r2SCAN gives rhombohedral Pd-Pt-Ag compound Pd₂PtAg₂ [R3̄m] a cell volume per atom of 16 Å³ per atom.